{"formula": "SiH2Cl2/TaC(100) adsorption system with a bare substrate", "case": "associative (non-dissociative) adsorption at 0.78 nm⁻²", "xc": "vdW-DF2", "remark": "at best metastable, as a reacted form is lower in r2SCAN+rVV10", "shortest bond from adsorbate Cl to surface Ta [Å]": 2.63}